First-principles data

According to PET-OMat-S (machine-learned potential), InCo6Sb (P4/mmm) has a shear modulus (Hill average) of 45.24 GPa, a Young's modulus (Hill average) of 123.0 GPa, an elastic constant C11 of 174.9 GPa, an elastic constant C12 of 136.8 GPa, an elastic constant C13 of 130.3 GPa and an elastic constant C33 of 172.3 GPa.
At the PET-MAD-S 1.6 (machine-learned potential) level, Hg2ZnSTe2 (P3m1) shows a shear modulus (Hill average) of 13.55 GPa, a Young's modulus (Hill average) of 36.93 GPa, an elastic constant C11 of 59.01 GPa, an elastic constant C12 of 35.27 GPa, an elastic constant C13 of 33.18 GPa and an elastic constant C33 of 89.13 GPa.
At the hybrid DFT (HSE06) level, GaNb (Pnma) shows a shear modulus (Hill average) of 97.81 GPa, a Young's modulus (Hill average) of 246.4 GPa, a highest zone-centre vibration of the computed cell of 297.6 cm⁻¹, a Poisson's ratio (Hill average) of 0.260, a longitudinal speed of sound in a polycrystal of 6.060 km/s and a transverse speed of sound in a polycrystal of 3.452 km/s.
According to PET-OMAD-S (machine-learned potential), Ga2Al3As5 (Cm) has a shear modulus (Hill average) of 36.45 GPa, a Young's modulus (Hill average) of 92.29 GPa, a Poisson's ratio (Hill average) of 0.266, a Vickers hardness (empirical estimate) of 5.504 GPa, a longitudinal speed of sound in a polycrystal of 5.141 km/s and a transverse speed of sound in a polycrystal of 2.903 km/s.
According to MACE-MPA-0 (machine-learned potential), In2Ir3Sc2 (R3m) has a shear modulus (Hill average) of 52.27 GPa, a Young's modulus (Hill average) of 137.8 GPa, an elastic constant C11 of 207.2 GPa, an elastic constant C12 of 103.8 GPa, an elastic constant C13 of 85.98 GPa and an elastic constant C33 of 178.9 GPa.
According to EAM (force field), Au15Pt (P-6m2) has a shear modulus (Hill average) of 28.63 GPa, a Young's modulus (Hill average) of 81.21 GPa, an elastic constant C11 of 211.8 GPa, an elastic constant C12 of 155.2 GPa, an elastic constant C13 of 131.8 GPa and an elastic constant C33 of 230.5 GPa.
At the PET-OMat-S (machine-learned potential) level, YLuCu2Si2 (P-6m2) shows a shear modulus (Hill average) of 61.57 GPa, a Young's modulus (Hill average) of 152.0 GPa, an elastic constant C11 of 208.8 GPa, an elastic constant C12 of 57.39 GPa, an elastic constant C13 of 64.45 GPa and an elastic constant C33 of 107.9 GPa.
At the Stillinger-Weber (force field) level, ordered Hg0.5Cd0.5Te (P63mc) shows a shear modulus (Hill average) of 17.09 GPa, a Young's modulus (Hill average) of 45.20 GPa, an elastic constant C11 of 66.60 GPa, an elastic constant C12 of 31.96 GPa, an elastic constant C13 of 28.82 GPa and an elastic constant C33 of 69.60 GPa.
At the MACE-MPA-0 (machine-learned potential) level, Zn2HgS2Se (P3m1) shows a shear modulus (Hill average) of 20.55 GPa, a Young's modulus (Hill average) of 54.73 GPa, an elastic constant C11 of 81.88 GPa, an elastic constant C12 of 33.45 GPa, an elastic constant C13 of 38.00 GPa and an elastic constant C33 of 110.6 GPa.
According to MACE-MPA-0 (machine-learned potential), Cu5Al (P2/m) has a shear modulus (Hill average) of 42.96 GPa, a Young's modulus (Hill average) of 115.9 GPa, a Poisson's ratio (Hill average) of 0.349, a longitudinal speed of sound in a polycrystal of 4.906 km/s, a transverse speed of sound in a polycrystal of 2.361 km/s and an elastic Debye temperature of 341.6 K.
At the DFT (r2SCAN) level, ordered Ga0.75Al0.25Sb0.25As0.75 (P3m1) shows a shear modulus (Hill average) of 42.08 GPa, a Young's modulus (Hill average) of 104.4 GPa, an elastic constant C11 of 128.0 GPa, an elastic constant C12 of 42.98 GPa, an elastic constant C13 of 27.36 GPa and an elastic constant C33 of 151.7 GPa.
According to PET-MAD-S 1.6 (machine-learned potential), HgCu2GeSe3Te (Ama2) has a shear modulus (Hill average) of 21.35 GPa, a Young's modulus (Hill average) of 56.83 GPa, a highest zone-centre vibration of the computed cell of 246.7 cm⁻¹, an energy relative to the Cm order of 6.220 meV/atom, a Poisson's ratio (Hill average) of 0.331 and a longitudinal speed of sound in a polycrystal of 3.619 km/s.
According to PET-OMat-S+D3(BJ) (machine-learned potential), Zn2Be2NaP3 (R-3m) (R-3m ordered phase, 100% dissimilar pairs) has a shear modulus (Hill average) of 32.75 GPa, a Young's modulus (Hill average) of 84.14 GPa, a highest zone-centre vibration of the computed cell of 576.1 cm⁻¹, an energy relative to the R-3m order with 67% unlike pairs of -17.34 meV/atom, a Poisson's ratio (Hill average) of 0.285 and a longitudinal speed of sound in a polycrystal of 5.626 km/s.
At the SevenNet-0 (machine-learned potential) level, ZrNiO3 (R-3) shows a shear modulus (Hill average) of 56.49 GPa, a Young's modulus (Hill average) of 148.9 GPa, a Poisson's ratio (Hill average) of 0.318, a longitudinal speed of sound in a polycrystal of 6.155 km/s, a transverse speed of sound in a polycrystal of 3.181 km/s and an elastic Debye temperature of 466.1 K.
At the PET-MAD-S 1.6 (machine-learned potential) level, Ga6AlP3As4 (Imm2) shows a shear modulus (Hill average) of 43.64 GPa, a Young's modulus (Hill average) of 108.2 GPa, a Poisson's ratio (Hill average) of 0.240, a Vickers hardness (empirical estimate) of 6.589 GPa, a longitudinal speed of sound in a polycrystal of 5.279 km/s and a transverse speed of sound in a polycrystal of 3.086 km/s.
At the DFT-PBEsol level, CrAs2 (P-6m2) shows a shear modulus (Hill average) of 53.16 GPa, a Young's modulus (Hill average) of 137.5 GPa, an elastic constant C11 of 146.4 GPa, an elastic constant C12 of 76.93 GPa, an elastic constant C13 of 68.75 GPa and an elastic constant C33 of 326.4 GPa.